PET-OMAD-S (machine-learned potential) predicts that hexagonal diamond silicon (+2% biaxial strain in the (11-20) plane, other dimensions held) has a strain energy of 10.30 meV/atom and an average in-plane stress (tensile positive) of 3.992 GPa.
PET-OMat-S (machine-learned potential) gives In3AuAs2Te2 (space group P-4m2, tetragonal) (+2.25% shear strain between [110] and [001]) a strain energy of 1.325 meV/atom and a shear stress τ of 0.592 GPa.
DFT (PBEsol) gives MgV2O6 (space group C2/m) (-3.6% uniaxial strain along [100], other dimensions held) (remark: doubtful: a label or description may not fit the structure that was computed) a strain energy of 2.809 meV/atom and a uniaxial normal stress (compression negative) of -1.924 GPa.
r²SCAN+D3(BJ)-ATM predicts that Ge2SiC (space group Pmm2, orthorhombic) (+1.5% biaxial strain in the (001) plane) (remark: doubtful: the k-mesh, or the interpolation on it, may be too coarse) has a strain energy of 4.758 meV/atom and an average in-plane stress (tensile positive) of 3.108 GPa.
DFT (LDA) predicts that CdZn2HgSeTe3 (space group Cm) (+2% biaxial strain in the (001) plane) has a strain energy of 3.885 meV/atom and an average in-plane stress (tensile positive) of 1.057 GPa.
PET-OMAD-S (machine-learned potential) gives the yttrium tantalum arsenide YTaAs (space group I4/mmm, tetragonal) (+2.25% biaxial strain in the (001) plane, other dimensions held) a strain energy of 16.52 meV/atom and an average in-plane stress (tensile positive) of 5.757 GPa.
DFT (PBEsol) predicts that the lanthanum copper tin selenide La3CuSnSe7 (space group P63, hexagonal) (+1.2% biaxial strain in the (0001) plane) has a strain energy of 1.998 meV/atom and an average in-plane stress (tensile positive) of 1.050 GPa.
PET-OMAD-S (machine-learned potential) predicts that the Pd-Cu-In-Sn compound Pd2Cu2InSn (space group I4mm, tetragonal) (+0.8% biaxial strain in the (110) plane) has a strain energy of 1.367 meV/atom and an average in-plane stress (tensile positive) of 1.585 GPa.
PET-OMat-S+D3(BJ) (machine-learned potential) predicts that B1 calcia (+3% uniaxial strain along [110]) has a strain energy of 6.790 meV/atom and a uniaxial normal stress (compression negative) of 5.327 GPa.
LDA+U gives ZnMg4S3Se2 (space group R3m, rhombohedral) (+1% biaxial strain in the (0001) plane, other dimensions held) a strain energy of 1.872 meV/atom and an average in-plane stress (tensile positive) of 1.364 GPa.
DFT (LDA) gives Zn4Hg2S3Se3 (space group P3m1, trigonal) (+1% uniaxial strain along [0001]) a strain energy of 0.643 meV/atom and a uniaxial normal stress (compression negative) of 1.015 GPa.
DFT (PBEsol) predicts that chalcopyrite silver aluminum disulfide (-1.2% biaxial strain in the (001) plane) has a strain energy of 1.298 meV/atom and an average in-plane stress (tensile positive) of -0.822 GPa.
DFT (r2SCAN) gives Na2ZnSiS2Se2 (space group Fmm2) (-1.2% biaxial strain in the (010) plane) a strain energy of 2.102 meV/atom and an average in-plane stress (tensile positive) of -1.176 GPa.
DFT (r2SCAN) gives Ga2S2Te (space group I41md, tetragonal) (+1.5% biaxial strain in the (110) plane) a strain energy of 2.064 meV/atom and an average in-plane stress (tensile positive) of 0.829 GPa.
DFT (PBEsol) gives ordered In0.75Al0.25As (space group P3m1, trigonal) (+1.5% biaxial strain in the (0001) plane, other dimensions held) a strain energy of 5.030 meV/atom and an average in-plane stress (tensile positive) of 1.943 GPa.
DFT (r2SCAN) gives the beryllium cadmium telluride Be4CdTe5 (space group I-4m2, tetragonal) (+1.6% uniaxial strain along [001], other dimensions held) a strain energy of 1.823 meV/atom and a uniaxial normal stress (compression negative) of 1.452 GPa.
PET-OMAD-S (machine-learned potential) predicts that the Ca-La-Ni-Cu compound CaLaNiCu (space group Amm2, orthorhombic) (-1.5% uniaxial strain along [001]) (remark: doubtful: it relaxed to a cell whose proportions differ from the given one's by over 8%) has a strain energy of 0.650 meV/atom and a uniaxial normal stress (compression negative) of -0.662 GPa.
MACE-MPA-0 (machine-learned potential) predicts that the Pt-Ni-Cu-Al compound PtNiCuAl3 (space group P3m1, trigonal) (-2.4% uniaxial strain along [1-100]) has a strain energy of 2.007 meV/atom and a uniaxial normal stress (compression negative) of -2.316 GPa.
DFT (LDA) gives RbLiWO4 (space group I-4) (-3.6% uniaxial strain along [001], other dimensions held) a strain energy of 3.436 meV/atom and a uniaxial normal stress (compression negative) of -1.718 GPa.
PET-MAD-S 1.6 (machine-learned potential) predicts that ordered AlP0.4As0.6 (space group I-4m2, tetragonal) (+2% biaxial strain in the (110) plane) has a strain energy of 6.021 meV/atom and an average in-plane stress (tensile positive) of 2.150 GPa.
PET-OMAD-S (machine-learned potential) predicts that fluorite-type platinum dialuminide (space group Fm-3m, cubic) (-3.6% uniaxial strain along [001]) has a strain energy of 7.477 meV/atom and a uniaxial normal stress (compression negative) of -3.852 GPa.
AM05 gives Al4InSbAs4 (space group Imm2, orthorhombic) (+1% biaxial strain in the (001) plane) a strain energy of 1.437 meV/atom and an average in-plane stress (tensile positive) of 0.913 GPa.
PET-MAD-S 1.6 (machine-learned potential) predicts that gallium(III) nitride (GaN) (space group R3m, rhombohedral) (+0.8% biaxial strain in the (0001) plane) has a strain energy of 1.894 meV/atom and an average in-plane stress (tensile positive) of 3.371 GPa.
PET-OMAD-S (machine-learned potential) gives Ga2In2PAs3 (space group R3m, rhombohedral) (+3% biaxial strain in the (10-10) plane, other dimensions held) a strain energy of 18.76 meV/atom and an average in-plane stress (tensile positive) of 3.775 GPa.
PET-OMat-S (machine-learned potential) predicts that Mo3Ir (space group Pm-3n) (+2% uniaxial strain along [111], other dimensions held) has a strain energy of 6.532 meV/atom and a uniaxial normal stress (compression negative) of 6.605 GPa.
PET-OMAD-S (machine-learned potential) predicts that YBS3 (space group C2/m) (+2.25% biaxial strain in the (001) plane) has a strain energy of 6.916 meV/atom and an average in-plane stress (tensile positive) of 2.529 GPa.
PBEsol+SOC gives the radium gold indium oxide Ra2AuInO4 (space group P4/mmm, tetragonal) (+1.5% biaxial strain in the (110) plane) a strain energy of 4.398 meV/atom and an average in-plane stress (tensile positive) of 2.586 GPa.
PET-OMat-S (machine-learned potential) predicts that Ga3InAs2Sb2 (space group R3m, rhombohedral) (+3% biaxial strain in the (11-20) plane) has a strain energy of 14.34 meV/atom and an average in-plane stress (tensile positive) of 2.603 GPa.
CHGNet 0.3.0 (machine-learned potential) predicts that Ag2Cs3Cl2Br3 (space group I4/mmm, tetragonal) (-2% uniaxial strain along [110]) has a strain energy of 0.982 meV/atom and a uniaxial normal stress (compression negative) of -0.396 GPa.
WC gives delta-AuSn (space group P63/mmc) (+2.4% biaxial strain in the (0001) plane) (remark: doubtful) a strain energy of 11.99 meV/atom.
SevenNet-l3i5 (machine-learned potential) predicts that thortveitite-type scandium disilicate (-2.4% biaxial strain in the (001) plane) has a strain energy of 10.00 meV/atom and an average in-plane stress (tensile positive) of -5.737 GPa.
rVV10 predicts that SnTe (space group Pnma) (-1% biaxial strain in the (100) plane) has a strain energy of 1.650 meV/atom and an average in-plane stress (tensile positive) of -0.776 GPa.